First-principles data

At the PBEsol level, tetragonal Al$_{4}$PbCaTe$_{8}$ [#89] (remark: doubtful) shows a hole mass (harmonic mean over directions) of 0.588 m_e. According to LDA, tetragonal Zn$_{3}$CdS$_{2}$Te$_{2}$ [#115] (+0.8% isotropic strain within the (001) plane) (remark: doubtful) has a hole mass (harmonic mean over directions) of 0.232 m_e. At the GFN1-xTB (tight binding) level, monoclinic GeSi$_{2}$N$_{4}$ [#6] shows a hole mass (harmonic mean over directions) of 1.958 m_e. At the PBEsol level, Ag3PS4 [Pmn21] shows a hole mass (harmonic mean over directions) of 0.760 m_e. According to AM05, rhombohedral AlScO$_{3}$ [#167] (remark: doubtful: the differences between the cells may be largely numerical noise or rounding) has a hole mass (harmonic mean over directions) of 0.919 m_e. According to PBE, orthorhombic MoW$_{3}$O$_{12}$ [#25] (+0.75% isotropic strain within the (001) plane) (remark: doubtful) has a hole mass (harmonic mean over directions) of 1.728 m_e. According to GLLB-SC, orthorhombic GeSi$_{5}$ [#44] (sheared by +1.2% between the [100] and [001] axes) has a hole mass (harmonic mean over directions) of 0.228 m_e. At the PBEsol level, Zn3SeTe2 [P3m1] (+2% biaxial strain in the (0001) plane) shows a hole mass (harmonic mean over directions) of 0.222 m_e, an energy relative to the unstrained cell of 6.524 meV/atom and a mean in-plane stress, positive in tension of 2.060 GPa. According to LDA, orthorhombic SnPbSSe [#38] (under uniaxial strain of -3% in the [100] direction, other dimensions fixed) (remark: doubtful: the gap is so narrow that the bands may be inverted) has a hole mass (harmonic mean over directions) of 0.113 m_e. According to r2SCAN, ilmenite-type LiAsO$_{3}$ [#148] has a hole mass (harmonic mean over directions) of 3.036 m_e. According to TPSS, La2LuAlO6 [C2/m] (+0.8% uniaxial strain along [001]) has a hole mass (harmonic mean over directions) of 1.310 m_e. At the PBEsol level, monoclinic Ge$_{4}$SSe$_{2}$Te [#8] (remark: doubtful: the gap is so narrow that the bands may be inverted) shows a hole mass (harmonic mean over directions) of 0.227 m_e.